Calculated properties

When the etch step (*O)2SiF2 + HCl(g) + NH3(g) → (*O)SiClF2 + *OH + NH3(g) (HCl breaking the Si-O back bond, with NH3 as the proton's relay) on α-quartz SiO2(0001) with 9.7 geminal silanols per nm² (1.44 nm² cell) is calculated with HSE06-D3(BJ)//r2SCAN+rVV10 (remark: r2SCAN+rVV10 missed its lab check on barriers; a higher saddle may lie on the way; a proton is already shared or passed in the adsorbed state; the saddle covers only a later part of the step), the activation energy E$_{a}$ with respect to the adsorbed reactant state is 1.89 eV.